With RPBE, we obtain for interstitial O at the Σ7 (21-30) twin boundary in WC-type TaN (one solute atom per 0.90 nm²) (remark: not checked against measurements) a segregation energy at the most stable site, relative to an interstitial site in bulk TaN (negative = favourable) of -3.63 eV.